First-principles data

cubic YMnCo4 (F-43m, cubic), neutral antisite manganese on the yttrium sublattice, 24 atoms per supercell
functional: DFT (PBEsol)
density of electronic states g(E) within roughly 0.4 eV on either side of the Fermi level: 1.116 states/eV per atom
DOS spin polarization near E_F: -51.68 %
total magnetization of the cell: 41.59 μB
largest local spin magnetic moment μ_spin: 3.625 μB

rhombohedral ordered Cs1.5Li1.5As (R-3m, rhombohedral), neutral cesium vacancy (18-fold site), 32 atoms per supercell
functional: PBEsol+D3(BJ)
remark: doubtful
total magnetization of the cell: 0.114 μB
largest local spin magnetic moment μ_spin: 0.005 μB

hexagonal Mn6Ge2P (10-10) (P-62m, hexagonal), film 16.4 angstroms in thickness
functional: r2SCAN meta-GGA
density of electronic states g(E) within roughly 0.2 eV on either side of the Fermi level: 0.335 states/eV per atom
DOS spin polarization near E_F: -21.72 %
largest local spin magnetic moment μ_spin: 3.749 μB

rhombohedral Cs2Cu3HfF12 (R-3m, rhombohedral), neutral fluorine self-interstitial, 36 atoms per supercell
functional: DFT (PBEsol)
remark: not the ground state
total magnetization of the cell: 5 μB
largest local spin magnetic moment μ_spin: 0.683 μB